Calculated properties

crystal & case & theory & remark & activation energy Ea referenced to the adsorbed state [eV] & TS energy relative to separated reactants [eV] \\
\hline
tungsten (110) surface with an ordered (2×1) oxygen adlayer in three-fold hollows at half-monolayer coverage & reaction SiMe3(NMe2) → C5H14NSi* + H* (by C-H scission, on the surface's metal atoms; SiMe3(NMe2) = (dimethylamino)trimethylsilane), simulation cell cross-section 1.13 nm² & RPBE//r2SCAN+rVV10 & r2SCAN+rVV10 missed its lab check on barriers; a lower path may exist & 0.33 & 0.83 \\